First-principles data

[HSE06+D3(BJ)] LaCl2I (R-3m): theoretical minimum direct energy gap = 3.783 eV, hole effective mass mh* harmonically averaged over directions = 1.358 m₀, arithmetic mean of the Voigt and Reuss shear moduli = 8.31 GPa, aggregate Young's modulus Y (VRH) = 22.95 GPa, elastic stiffness constant C11 = 67.39 GPa, elastic stiffness constant C12 = 57.37 GPa
[B1WC] Li5NBr2 (Immm), under +3.38% shear between [010] and [100]: theoretical minimum direct energy gap = 3.471 eV, energy relative to the unstrained structure = 1.532 meV atom⁻¹, shear stress τ = 0.867 GPa
[HSE] CaGa2B2O7 (R32), at p = 2 GPa: theoretical minimum direct energy gap = 5.892 eV
[evGW0@r2SCAN] MgZn5CdO7 (Cm): theoretical minimum direct energy gap = 2.487 eV